First-principles data

Task: estimate the r2SCAN result for FePd₁₅Bi₄ (space group P4/mmm).
Answer: ρλ along the worst axis 36.2 ×10⁻¹⁶ Ω m² and transport spin polarisation 6 %

Task: estimate the r²SCAN+rVV10 result for CsKMgCl₄ (space group P2₁/m).
Answer: effective electron mass at 17° to the [101̄] direction 0.42 m_e and electron effective mass perpendicular to that direction 0.43 m_e